Simulation summary

hybrid DFT (HSE06) predicts that CdHgZn2Te4 in P-42m, tetragonal has a computed smallest direct gap of 1.266 eV and a hole mass (harmonic mean over directions) of 0.189 m_e.
r²SCANh predicts that AcSBr in P4/nmm, tetragonal (uniaxially strained by -1.2% along [001]) has a computed smallest direct gap of 4.499 eV, an energy relative to the unstrained cell of 1.201 meV/atom and a uniaxial stress, positive in tension of -0.955 GPa.
rMGGAC predicts that MgIn2SnAs4 in I-42m, tetragonal ((001) biaxial strain, ε = +0.5%) (remark: doubtful: the run may have ended in a false, metastable or unconverged electronic or spin state) has a computed smallest direct gap of 1.331 eV.
M11 predicts that Cs2HfCl4Br2 in C2/m, monoclinic ((100) biaxial strain, ε = +3%) has a computed smallest direct gap of 10.24 eV.
PBEsol+D3 predicts that Zn4S3Te in P-4m2, tetragonal has a computed smallest direct gap of 1.345 eV.
PBE0 gives half-Heusler ZrPtSn a computed smallest direct gap of 2.804 eV.
r²SCAN-L gives Zn2AlNO2 in Cmc21, orthorhombic a computed smallest direct gap of 2.009 eV.
GW (G₀W₀@r²SCAN) predicts that barium monoferrite (BaFe2S4) in I4/m, tetragonal has a computed smallest direct gap of 2.810 eV.